Computed values

YPtIn [Pnma], (210) surface by r²SCAN => surface energy per unit area 1.02 J/m2
triclinic BaLaCoRuO$_6$ [P$\bar{1}$, no. 2] by PBEsol+DMFT at 600 K, paramagnetic => max. local √⟨m_z²⟩ (DMFT) 2.83 μ_B, largest dynamically screened local magnetic moment along a single axis in the paramagnetic phase (DMFT) 2.80 μ_B, DMFT band gap in the paramagnetic phase 1.1 eV
monoclinic NaFe$_4$Sb$_{12}$ [Cm, no. 8] by r²SCAN => magnetic moment 0.00 μB per atom
orthorhombic CrTiMoO$_6$ [Cmmm, no. 65] by r2SCAN+U => volume per atom 10.6 Å3/atom